Computed values

formula; system; functional; remark; reaction energy ΔE for taking up the ligand [eV]
fluorine-passivated α-Al2O3(0001) with 15.3 fluorine atoms per nm²; reaction Al(OH)* + F* + H2O(g) → Al(OH)2* + HF(g) at a top Al atom (originally bonded to 3 O and 3 F), 1.37 nm² cell; r²SCAN+rVV10; not checked against measurements; 0.32
amorphous AlF3; reaction AlH2* + F* + SiH4(g) → AlH3* + SiH3F(g) at a top Al atom (originally bonded to 5 F), 1.39 nm² cell; RPBE//r²SCAN+rVV10; "not checked against measurements; a state may be metastable; one site of one small amorphous model"; 0.90